First-principles data

| Crystal | Space group | Case | Method | Remark | Result |
|---|---|---|---|---|---|
| low-temperature Ru2Ge3 | - | Co in an interstitial position (Co_{i}) | LDA | may include the filling of a band | interstitial cobalt binding energy -1.51 eV |
| Pt2Ge5 | No. 15 | Co in an interstitial position (Co_{i}) | LDA | - | interstitial cobalt binding energy 0.01 eV; relaxation volume Ω_rel of an interstitial cobalt atom 8.1 Å³; change in the cell's net magnetic moment due to a single cobalt interstitial 0.00 Bohr magnetons |
| Cd3Se2S | No. 9 | Co in an interstitial position (Co_{i}) | r2SCAN+rVV10 | sensitive to the k-mesh, may include the filling of a band | interstitial cobalt binding energy -2.43 eV |
| SrNb8O14 | No. 55 | Co in an interstitial position (Co_{i}) | r²SCAN | may include the filling of a band | interstitial cobalt binding energy -1.77 eV |
| MgHg2Te3 | Cc | interstitial Co | r2SCAN+rVV10 | - | interstitial cobalt binding energy -2.32 eV; relaxation volume Ω_rel of an interstitial cobalt atom 21.2 Å³; change in the cell's net magnetic moment due to a single cobalt interstitial 2.06 Bohr magnetons |
| Ti5VC5 | No. 12 | Co in an interstitial position (Co_{i}) | PBEsol | - | interstitial cobalt binding energy -2.49 eV; relaxation volume Ω_rel of an interstitial cobalt atom 9.2 Å³; change in the cell's net magnetic moment due to a single cobalt interstitial 0.00 Bohr magnetons |
| Ti2Ge3Si | Pmma | interstitial Co | PBEsol | - | interstitial cobalt binding energy -0.16 eV; relaxation volume Ω_rel of an interstitial cobalt atom 12.6 Å³; change in the cell's net magnetic moment due to a single cobalt interstitial 0.00 Bohr magnetons |
| Ga2BiP | I-42d | interstitial Co | r2SCAN+rVV10 | may include the filling of a band | interstitial cobalt binding energy -2.10 eV |